First-principles data

According to rev-vdW-DF2, SiH(CH3)3* → Si(CH3)3* + H* on Cp-precovered Mo(110) (2.3 Cp/nm²) (1.75 nm² cell) (remark: this method missed its lab check on clean surfaces' barriers; any barrier to entering the layer is left out) has an Ea,app (from the gas-phase reactant) of -0.61 eV.

According to RPBE//rev-vdW-DF2, the formation of SiH3* and hfac* from SiH3OC(CF3)(CHC(CF3)(O))* on the (111) facet of Ir (hfac: hexafluoroacetylacetonate) (remark: the path may rise further; it probably has a faster way to split; only an estimate, as no saddle converged; further bonds break past the saddle) has an Ea,app (from the gas-phase reactant) of 0.54 eV.

According to rev-vdW-DF2, RuO4* → RuO3* + O* on Ru(0001) precovered with 5.9 CH3/nm² (1.02 nm² cell) (remark: this method missed its lab check on clean surfaces' barriers; any barrier to entering the layer is left out) has an Ea,app (from the gas-phase reactant) of -3.69 eV.

According to r2SCAN+rVV10//rev-vdW-DF2, CH3CH2OH* → CH3CHOH* + H* on Rh(111) precovered with 3.0 PF3/nm² (1.01 nm² cell) (remark: the same calculation in rev-vdW-DF2 missed its lab check on clean surfaces' barriers; any barrier to entering the layer is left out; the slab's lower magnetic state isn't used) has an Ea,app (from the gas-phase reactant) of -0.45 eV.